Computed values

## tetragonal Sb$_2$SnZn [I$\bar{4}$2d], Sb-on-Sn antisite defect
HSE06 results
trap level E$_t$ − E$_v$ (+1/0): 0.57 eV
trap depth E$_c$ − E$_t$ (+1/0): 0.00 eV